DFT-LDA predicts that Ge substituting for In in Au2InAl3 in P-4m2 (1 in 4) (remark: doubtful: it includes the strain energy of another functional's geometry) has an energy of substitution of 0.31 eV. hybrid DFT (HSE06) gives a neutral O-site vacancy (VO) (next to 2 Ti) in Sr3Ti2SnO9 in P-3m1 (30-atom supercell, referenced to the pure elements) (remark: doubtful: it includes the strain energy of another functional's geometry) a formation energy of 6.33 eV. DFT (r2SCAN) predicts that P-site Ge (GeP) (site 3 of 8) in In2GaAlP4 in Pm (1/16 substitution) (remark: doubtful) has a total spin magnetic moment of the cell of 0.372 μB and a largest on-site spin moment of 0.084 μB. DFT (r2SCAN) gives Ti-site Hf (HfTi) (site 2 of 3) in Ta4Ti3C7 in R3m (11.1% Hf doping) a density of states within about 0.4 eV of the Fermi energy of 0.270 states/eV per atom.